Within TASK on r2SCAN geometries, α-Ga2O3 (R-3c) with Zr on 1.56% of the Ga sites (6.5×10²⁰ cm⁻³) (periodic array of neutral dopants, at the undoped r2SCAN lattice, no spin-orbit coupling) (remark: not checked against measurements) is found to have a zone-folding-corrected Fermi velocity ratio vF(doped)/vF(undoped band) of 0.98, a fraction of spectral weight remaining in the unfolded band at the Fermi surface (FS) of 98 %, a Zr-projected weight of the band at EF of 0.5 % and a wavefunction weight of the undoped band on the replaced atom at kF of 0.9 %. Within r2SCAN, crystalline InGaZnO4 (R3m) at a substitutional Sr doping level of 1.4×10²¹/cm³ (Zn-site fraction 11.1%) (crystal with Ga and Zn in separate layers, periodic array of neutral dopants, at the undoped r2SCAN lattice, no spin-orbit coupling) (remark: not checked against measurements) is found to have a conduction band velocity normalized to the undoped band's at the level one electron per dopant would reach (corrected for the dopant array's band folding) of 1, a spectral weight of the unfolded conduction band at the level corresponding to one electron per dopant of 95 %, a strontium admixture in the conduction band at the level reached if each dopant gave one electron of 0.4 % and a contribution of the replaced host atom to the conduction band before doping, at the Fermi level for one electron per dopant of 0.8 %. Within r2SCAN, SiGe:Be (F-43m, N_Be = 7.3×10²⁰ cm⁻³, 3.12% of Si sites) (ordered alloy, periodic array of neutral dopants, at the undoped r2SCAN lattice, no spin-orbit coupling) (remark: not checked against measurements) is found to have a zone-folding-corrected Fermi velocity ratio vF(doped)/vF(undoped band) of 0.99, a fraction of spectral weight remaining in the unfolded band at the Fermi surface (FS) of 83 %, a Be-projected weight of the band at EF of 4.4 % and a wavefunction weight of the undoped band on the replaced atom at kF of 1.3 %. Within LAK on r2SCAN geometries, AlAs (F-43m) with Be on 6.25% of the Al sites (1.4×10²¹ cm⁻³) (periodic array of neutral dopants, at the undoped r2SCAN lattice, no spin-orbit coupling) (remark: not checked against measurements) is found to have a zone-folding-corrected Fermi velocity ratio vF(doped)/vF(undoped band) of 1.01, a fraction of spectral weight remaining in the unfolded band at the Fermi surface (FS) of 93 %, a Be-projected weight of the band at EF of 2.5 % and a wavefunction weight of the undoped band on the replaced atom at kF of 1.2 %. MgZnO2, Pmc2₁ phase, with 12.5% of Mg replaced by Al (2.6 × 10^21 cm^-3) (ordered alloy, periodic array of neutral dopants, at the undoped r2SCAN lattice, no spin-orbit coupling) was studied in LAK on r2SCAN geometries (remark: not checked against measurements), where its zone-folding-corrected Fermi velocity ratio vF(doped)/vF(undoped band) equals 1, its fraction of spectral weight remaining in the unfolded band at the Fermi surface (FS) equals 98 %, its Al-projected weight of the band at EF equals 1.7 % and its wavefunction weight of the undoped band on the replaced atom at kF equals 1.1 %. Within TASK on r2SCAN geometries, β-Ga2O3 (space group C2/m) doped with 3.2×10²¹ cm⁻³ As (8.33% substitution on the Ga sublattice) (periodic array of neutral dopants, site beside 6 O, at the undoped r2SCAN lattice, site symmetry m, no spin-orbit coupling) (remark: not checked against measurements) is found to have a conduction band velocity normalized to the undoped band's at the level one electron per dopant would reach (corrected for the dopant array's band folding) of 0.92, a spectral weight of the unfolded conduction band at the level corresponding to one electron per dopant of 78 %, an arsenic admixture in the conduction band at the level reached if each dopant gave one electron of 5.6 % and a contribution of the replaced host atom to the conduction band before doping, at the Fermi level for one electron per dopant of 4.1 %. α-Ga2O3 (R-3c) with Zr on 6.25% of the Ga sites (2.6×10²¹ cm⁻³) (periodic array of neutral dopants, at the undoped r2SCAN lattice, no spin-orbit coupling) was studied in HSE06 on r2SCAN geometries (remark: not checked against measurements), where its zone-folding-corrected Fermi velocity ratio vF(doped)/vF(undoped band) equals 0.83, its fraction of spectral weight remaining in the unfolded band at the Fermi surface (FS) equals 71 %, its Zr-projected weight of the band at EF equals 15 % and its wavefunction weight of the undoped band on the replaced atom at kF equals 3.2 %. P-3m1 HfS2 doped with 1.7×10^21 cm^-3 N on S sites (5.56% substitution) (bulk layered crystal, periodic array of neutral dopants, at the undoped r2SCAN+rVV10 lattice, no spin-orbit coupling) was studied in TASK on r2SCAN+rVV10 geometries (remark: not checked against measurements), where its zone-folding-corrected Fermi velocity ratio vF(doped)/vF(undoped band) equals 0.86, its fraction of spectral weight remaining in the unfolded band at the Fermi surface (FS) equals 91 %, its N-projected weight of the band at EF equals 2.1 % and its wavefunction weight of the undoped band on the replaced atom at kF equals 5.1 %.